Simulation summary

We ran PET-OMat-S (machine-learned potential) on Mo5B2As in I4/mcm and found that its elastic constant C44 is 119.7 GPa, its Γ-point frequency of the computational cell's topmost phonon branch is 571.4 cm^-1, its isotropic Poisson ratio (VRH) is 0.320, its polycrystalline longitudinal elastic wave velocity vl is 6.402 km/s, its polycrystalline transverse sound velocity is 3.294 km/s and its θD from elastic constants is 467.8 K.
When Ta2W2Mo in R-3m is calculated with MACE-MPA-0 (machine-learned potential), the elastic constant C44 is 117.8 GPa, the isotropic Poisson ratio (VRH) is 0.346, the polycrystalline longitudinal elastic wave velocity vl is 5.173 km/s, the polycrystalline transverse sound velocity is 2.512 km/s and the θD from elastic constants is 328.2 K.
When Al3PdCa3Ge2 in P-62m is calculated with PET-OMAD-S (machine-learned potential), the elastic constant C44 is 66.80 GPa, the isotropic Poisson ratio (VRH) is 0.194, the polycrystalline longitudinal elastic wave velocity vl is 5.833 km/s, the polycrystalline transverse sound velocity is 3.593 km/s and the θD from elastic constants is 435.3 K.
When HfTi2CN2 in P-3m1 is calculated with PET-OMAD-S (machine-learned potential), the elastic constant C44 is 191.5 GPa and the isotropic Poisson ratio (VRH) is 0.223.